Within MPB, on r2SCAN with the gap of HSE06, AgHg2GaS4 in I-42m is found to have a minimum wavelength for anomalous GVD in a waveguide of 1293 nm.
ScInTe3 in R3m (gap: own) was studied in MPB, on r2SCAN with the gap of HSE06 (remark: the shortest wavelength that was tried), where its minimum wavelength for anomalous GVD in a waveguide equals 1098 nm.